DFT results

* TaTiCN [Pmn21, no. 31]: MACE-MPA-0 (machine-learned potential) bulk modulus 289 GPa
* NiMoO3 [R-3], +1% biaxial strain in the (0001) plane: HSE06 hybrid DFT (remark: doubtful: the run may have ended in a false, metastable or unconverged electronic or spin state) theoretical bandgap 0.0 eV
* Mg2SnGe2O8 [C2/m, no. 12]: OFR2 (remark: doubtful: the cell and its end members may not have kept one structure) enthalpy of mixing ΔH_mix from the C2/m end members Mg2Ge3O8 and Mg2Sn3O8 20.97 meV per atom
* Cs2AuBr [Fm-3m, no. 225]: PET-MAD-S 1.6 (machine-learned potential) (remark: without LO-TO splitting) maximum zone-center phonon frequency (no LO-TO splitting) 69 cm-1
* Sc2Ti2BiSb [I4mm, no. 107]: PET-OMat-S (machine-learned potential) average volume per atom 22 Å³/atom
* LaYCu2S4 [P-3m1], -0.75% biaxial strain in the (11-20) plane: M11 theoretical direct band gap 8.300 eV
* Ag2HgGeS2Se2 [Fmm2, no. 42]: DFT-LDA theoretical bandgap 0.0 eV
* HfCuGa [P-6m2, no. 187], same cell size and shape as HfAuGa: DFT-LDA density of electronic states g(E) within roughly 0.4 eV on either side of the Fermi level 0.559 states/eV per atom